Simulation summary

ZrAu [P4/nmm, tetragonal] by DFT-PBEsol -> Debye temperature from elastic wave velocities 280.8 K
GaSiO3 [P-31m] by DFT-PBEsol -> Debye temperature from elastic wave velocities 616.2 K
TaNi$_2$Cu [I4/mmm, tetragonal] by DFT-PBEsol -> Debye temperature from elastic wave velocities 365.3 K
Sr$_2$MgAl [R3m, rhombohedral] by DFT-PBEsol -> Debye temperature from elastic wave velocities 200.9 K
Ca2Rh3Pt2B4 [Fmmm] by DFT-PBEsol -> Debye temperature from elastic wave velocities 378.2 K
Cs$_2$PbH$_4$ [I4/mmm, tetragonal] by vdW-DF2 -> Debye temperature from elastic wave velocities 166.2 K
BaCdTiSe$_4$ [P4/nbm, tetragonal] by DFT-PBEsol -> Debye temperature from elastic wave velocities 174.4 K
RbIrS$_2$ [R-3m, rhombohedral] by optB88-vdW -> Debye temperature from elastic wave velocities 303.6 K
Ba$_3$Se$_2$Te [P-3m1, trigonal] by N12 -> Debye temperature from elastic wave velocities 194.7 K
CaBi$_2$O$_6$ [P-31m, trigonal] by DFT-r2SCAN -> Debye temperature from elastic wave velocities 339.9 K
In$_3$GaAlAs$_5$ [Cm, monoclinic] by MACE-MPA-0 (machine-learned potential) -> Debye temperature from elastic wave velocities 245.7 K
Li$_4$Sr$_3$SnSiN$_6$ [Cm, monoclinic] by DFT-PBEsol -> Debye temperature from elastic wave velocities 455.7 K
HgBeZnTe$_3$ [P3m1, trigonal] by DFT-PBEsol -> Debye temperature from elastic wave velocities 202.1 K
Cu$_2$InScO$_4$ [P2/m, monoclinic] by DFT-PBEsol -> Debye temperature from elastic wave velocities 376.7 K
CsMg$_2$Cl$_5$ [C2, monoclinic] by PET-OMat-S (machine-learned potential) -> Debye temperature from elastic wave velocities 113.7 K
LiHgI$_3$ [C2/m, monoclinic] by PET-OMat-S (machine-learned potential) -> Debye temperature from elastic wave velocities 97.42 K
Ag$_3$SbS$_2$Te$_2$ [C2, monoclinic] by PET-OMAD-S (machine-learned potential) -> Debye temperature from elastic wave velocities 158.9 K
Y2BiSbS6 [Pm] by PET-OMAD-S (machine-learned potential) -> Debye temperature from elastic wave velocities 281.6 K
CaLaAuZn [F-43m] by DFT-PBEsol -> Debye temperature from elastic wave velocities 208.6 K
InHgBi$_2$P$_2$ [Pm, monoclinic] by DFT-PBEsol -> Debye temperature from elastic wave velocities 151.5 K
Al$_4$P$_3$As [Amm2, orthorhombic] by PET-OMat-S (machine-learned potential) -> Debye temperature from elastic wave velocities 488.8 K
Mg$_5$STe$_4$ [I-4m2, tetragonal] by DFT-PBEsol -> Debye temperature from elastic wave velocities 196.7 K
Ag2Au2Al [C2/m] by PET-OMAD-S (machine-learned potential) -> Debye temperature from elastic wave velocities 192.1 K
Al$_4$SnSiS$_2$ [I-4, tetragonal] by DFT-PBEsol -> Debye temperature from elastic wave velocities 369.0 K
VTiWSi$_6$ [P2, monoclinic] by DFT-PBEsol -> Debye temperature from elastic wave velocities 687.1 K
Ru (ruthenium) by DFT (LDA) -> Debye temperature from elastic wave velocities 581.5 K; vs measured: Debye temperature 600 K (hexagonal)
NbZn$_2$Ga [P4/mmm, tetragonal] by BEEF-vdW -> Debye temperature from elastic wave velocities 415.9 K
VNi5 [Cmmm] by DFT-PBEsol -> Debye temperature from elastic wave velocities 521.7 K
Cd4SnGeO8 [C2/m] by DFT-PBEsol -> Debye temperature from elastic wave velocities 348.6 K
Pd$_2$AuAl [P4/mmm, tetragonal] by SG4 -> Debye temperature from elastic wave velocities 287.8 K
InAlSe$_2$ [I4/mcm, tetragonal] by DFT-PBEsol -> Debye temperature from elastic wave velocities 246.0 K
VPd [P4/mmm, tetragonal] by DFT-PBEsol -> Debye temperature from elastic wave velocities 467.4 K